- monoclinic HfO2 [P21/c], Ti_Hf-H_i, total magnetic moment 1 μB for q = 0 and 0 μB for q = -1, metastable configuration at q = 0: DD-r2SCAN + one-dimensional multiphonon theory with HSE06 coupling (remark: one charge is never the lowest (negative U); a lower electronic state was found; one vibration describes it poorly; such values missed their lab check badly, and real capture can be far faster) electron-capture cross section of the 0 charge state at 300 K, direct multiphonon process 1.1e-23 cm²
- β-Si3N4 [P63/m], B_Si-Si_N, N site with Si coordination number 3 and average bond distance 1.73 Å, supercell moment 0 μB for charge 0, 1 μB for charge -1: DD-r2SCAN + one-dimensional multiphonon theory with HSE06 coupling (remark: the same atoms are lower as another defect; one charge is never the lowest (negative U); from an extrapolated curve; such values missed their lab check badly, and real capture can be far faster) electron-capture cross section of the 0 charge state at 300 K, direct multiphonon process 3.2e-15 cm²
- Si2N2O [Cmc21], Ni_Si, M_tot = 3 μ_B at q = -1, M_tot = 2 μ_B at q = -2: HSE06 + one-dimensional multiphonon theory (remark: other routes probably dominate; such values missed their lab check badly, and real capture can be far faster) direct MPE hole capture cross section at 300 K (initial charge -2) 3.6e-24 cm², direct MPE hole capture cross section at 150 K (initial charge -2) 1.5e-24 cm², direct MPE hole capture cross section at 450 K (initial charge -2) 1.9e-23 cm², hole capture coefficient Cp at 300 K by direct multiphonon capture, initial charge state -2 2.7e-17 cm³/s, thermal activation energy of σp near 300 K, hole capture by the defect in charge state -2 0.07 eV
- 4H-SiC [P63mc], Mg on Si's site next to interstitial C, on the quasi-cubic site of Si, net spin 1 μB at charge +1 and 0 μB at charge 0, in a metastable form at charge +1: HSE06 + one-dimensional multiphonon theory (remark: near or past the s-wave limit, so it only shows fast capture; such values missed their lab check badly, and real capture can be far faster) direct MPE hole capture cross section at 300 K (initial charge 0) 4.4e-14 cm², direct MPE hole capture cross section at 150 K (initial charge 0) 6.6e-14 cm², direct MPE hole capture cross section at 450 K (initial charge 0) 3.4e-14 cm², hole capture coefficient Cp at 300 K by direct multiphonon capture, initial charge state 0 4.1e-07 cm³/s, thermal activation energy of σp near 300 K, hole capture by the defect in charge state 0 -0.02 eV
- HfZrO4 [Pc], W on Hf's site next to interstitial H, net spin 1 μB at charge +2 and 2 μB at charge +1, in a metastable form at charge +2: HISS + one-dimensional multiphonon theory with HSE06 coupling (remark: the pair isn't bound at some charges; other routes probably dominate; such values missed their lab check badly, and real capture can be far faster) electron-capture cross section of the +2 charge state at 300 K, direct multiphonon process 9.2e-24 cm²
- anatase TiO2 [I41/amd], vanadium (V, which isn't a vacancy) on Ti's site, net spin 1 μB at charge +2 and 0 μB at charge +1: HSE06 + one-dimensional multiphonon theory (remark: the same atoms are lower as another defect; other routes probably dominate; such values missed their lab check badly, and real capture can be far faster) electron-capture cross section of the +2 charge state at 300 K, direct multiphonon process 4.4e-19 cm², electron-capture cross section of the +2 charge state at 150 K, direct multiphonon process 1.2e-19 cm², electron-capture cross section of the +2 charge state at 450 K, direct multiphonon process 2e-18 cm², Cn (300 K, direct multiphonon capture, defect charge q = +2 before capture) 5.6e-12 cm³/s, local Arrhenius activation energy of the electron-capture cross-section σn at about 300 K, trap charge +2 before capture 0.08 eV
- corundum (Al2O3), Si_Al-H_i, total magnetic moment 1 μB for q = +1 and 0 μB for q = 0, metastable configuration at q = +1: HSE06 + one-dimensional multiphonon theory (remark: one charge is never the lowest (negative U); such values missed their lab check badly, and real capture can be far faster) direct MPE hole capture cross section at 300 K (initial charge 0) 2.8e-19 cm², direct MPE hole capture cross section at 150 K (initial charge 0) 2.7e-19 cm², direct MPE hole capture cross section at 450 K (initial charge 0) 5.2e-19 cm², hole capture coefficient Cp at 300 K by direct multiphonon capture, initial charge state 0 2.2e-12 cm³/s, thermal activation energy of σp near 300 K, hole capture by the defect in charge state 0 0.02 eV
- hexagonal GaN, P_N-H_i, total magnetic moment 1 μB for q = 0 and 0 μB for q = -1, metastable configuration at q = -1: HISS + one-dimensional multiphonon theory with HSE06 coupling (remark: one charge is never the lowest (negative U); such values missed their lab check badly, and real capture can be far faster) electron-capture cross section of the 0 charge state at 300 K, direct multiphonon process 1.9e-14 cm²
- InGaZnO4 [P2/m], Mg on Zn's site next to interstitial F, with its cations ordered, net spin 1 μB at charge 0 and 0 μB at charge -1: HISS + one-dimensional multiphonon theory with HSE06 coupling (remark: the same atoms are lower as another defect; the carrier changes its orbital on the way; from an extrapolated curve; near or past the s-wave limit, so it only shows fast capture; such values missed their lab check badly, and real capture can be far faster) direct MPE hole capture cross section at 300 K (initial charge -1) 1e-12 cm²
- diamond cubic Si [Fd-3m], Al_Si-C_i, total magnetic moment 0 μB for q = +1 and 1 μB for q = 0, metastable configuration at q = 0: HSE06 + one-dimensional multiphonon theory (remark: it has rearranged away from the named sites; the same atoms are lower as another defect; from an extrapolated curve; other routes probably dominate; such values missed their lab check badly, and real capture can be far faster) electron-capture cross section of the +1 charge state at 300 K, direct multiphonon process 8.4e-23 cm², electron-capture cross section of the +1 charge state at 150 K, direct multiphonon process 1.1e-24 cm², electron-capture cross section of the +1 charge state at 450 K, direct multiphonon process 2.3e-21 cm², Cn (300 K, direct multiphonon capture, defect charge q = +1 before capture) 1.7e-15 cm³/s, local Arrhenius activation energy of the electron-capture cross-section σn at about 300 K, trap charge +1 before capture 0.20 eV
- beta-Ga2O3 [C2/m], Ca_Ga-V_O, CN(Ga site) = 4 O at 1.84 Å on average, CN(O site) = 3 Ga at 1.91 Å on average, total moment 1 μ_B in the +2 charge state and 0 μ_B in the +1 charge state, using the metastable structure of the +1 charge state: HSE06 + one-dimensional multiphonon theory (remark: the host also self-traps holes; the repulsion is overstated; such values missed their lab check badly, and real capture can be far faster) direct MPE hole capture cross section at 300 K (initial charge +1) 4.2e-21 cm², direct MPE hole capture cross section at 150 K (initial charge +1) 4.2e-23 cm², direct MPE hole capture cross section at 450 K (initial charge +1) 4.1e-20 cm², hole capture coefficient Cp at 300 K by direct multiphonon capture, initial charge state +1 2.5e-14 cm³/s, thermal activation energy of σp near 300 K, hole capture by the defect in charge state +1 0.16 eV
- alpha-quartz SiO2 [P3221], P on Si's site next to P on Si's site, net spin 1 μB at charge -1 and 0 μB at charge -2, in a metastable form at charge -1: HSE06 + one-dimensional multiphonon theory (remark: one charge is never the lowest (negative U); one vibration describes it poorly; the repulsion is overstated; such values missed their lab check badly, and real capture can be far faster) electron-capture cross section of the -1 charge state at 300 K, direct multiphonon process 2.5e-19 cm², electron-capture cross section of the -1 charge state at 150 K, direct multiphonon process 9.9e-21 cm², electron-capture cross section of the -1 charge state at 450 K, direct multiphonon process 1.1e-18 cm², Cn (300 K, direct multiphonon capture, defect charge q = -1 before capture) 4.2e-12 cm³/s, local Arrhenius activation energy of the electron-capture cross-section σn at about 300 K, trap charge -1 before capture 0.10 eV
- hexagonal La2O3 [P-3m1], Cr_La, M_tot = 2 μ_B at q = +1, M_tot = 3 μ_B at q = 0: r2SCAN + one-dimensional multiphonon theory with HSE06 coupling (remark: the host also self-traps holes; from an extrapolated curve; such values missed their lab check badly, and real capture can be far faster) direct MPE hole capture cross section at 300 K (initial charge 0) 1.4e-18 cm²
- m-ZrO2, O_i, M_tot = 0 μ_B at q = +2, M_tot = 1 μ_B at q = +1: DD-r2SCAN + one-dimensional multiphonon theory with HSE06 coupling (remark: a lower electronic state was found; one charge is never the lowest (negative U); the carrier changes its orbital on the way; the host also self-traps holes; such values missed their lab check badly, and real capture can be far faster) direct MPE hole capture cross section at 300 K (initial charge +1) 6.8e-18 cm²
- zinc-blende GaAs, Sb_Ga, M_tot = 1 μ_B at q = +1, M_tot = 0 μ_B at q = 0: HISS + one-dimensional multiphonon theory with HSE06 coupling (remark: such values missed their lab check badly, and real capture can be far faster) electron-capture cross section of the +1 charge state at 300 K, direct multiphonon process 4.7e-15 cm²
- wurtzite AlN [P63mc], Na_Al, M_tot = 1 μ_B at q = -1, M_tot = 0 μ_B at q = -2: HISS + one-dimensional multiphonon theory with HSE06 coupling (remark: from an extrapolated curve; other routes probably dominate; such values missed their lab check badly, and real capture can be far faster) direct MPE hole capture cross section at 300 K (initial charge -2) 2.2e-19 cm²
- wurtzite ZnO, N_O-V_Zn, M_tot = 2 μ_B at q = -1, M_tot = 1 μ_B at q = -2: DD-r2SCAN + one-dimensional multiphonon theory with HSE06 coupling (remark: one charge is never the lowest (negative U); from an extrapolated curve; other routes probably dominate; depends on where the coupling is taken; such values missed their lab check badly, and real capture can be far faster) direct MPE hole capture cross section at 300 K (initial charge -2) 3.8e-20 cm²
- zinc-blende Si0.5Ge0.5 [F-43m], V_Ge-H_i, ordered compound, not a random alloy, M_tot(q = -1) = 0 μB, M_tot(q = -2) = 1 μB: HSE06 + one-dimensional multiphonon theory (remark: the same atoms are lower as another defect; the spin is unsure; such values missed their lab check badly, and real capture can be far faster) electron-capture cross section of the -1 charge state at 300 K, direct multiphonon process 1.7e-16 cm², electron-capture cross section of the -1 charge state at 150 K, direct multiphonon process 9.4e-17 cm², electron-capture cross section of the -1 charge state at 450 K, direct multiphonon process 2e-16 cm², Cn (300 K, direct multiphonon capture, defect charge q = -1 before capture) 3.4e-09 cm³/s, local Arrhenius activation energy of the electron-capture cross-section σn at about 300 K, trap charge -1 before capture 0.01 eV
- C [Fd-3m], Zr on C's site, net spin 1 μB at charge +1 and 0 μB at charge 0: HSE06 + one-dimensional multiphonon theory (remark: from an extrapolated curve; such values missed their lab check badly, and real capture can be far faster) direct MPE hole capture cross section at 300 K (initial charge 0) 9.9e-15 cm², direct MPE hole capture cross section at 150 K (initial charge 0) 1e-14 cm², direct MPE hole capture cross section at 450 K (initial charge 0) 1e-14 cm², hole capture coefficient Cp at 300 K by direct multiphonon capture, initial charge state 0 1.5e-07 cm³/s, thermal activation energy of σp near 300 K, hole capture by the defect in charge state 0 0.00 eV
- rutile SnO2, Ag_Sn, M_tot = 0 μ_B at q = +1, M_tot = 1 μ_B at q = 0: r2SCAN + one-dimensional multiphonon theory with HSE06 coupling (remark: other routes probably dominate; such values missed their lab check badly, and real capture can be far faster) direct MPE hole capture cross section at 300 K (initial charge 0) 8.8e-20 cm²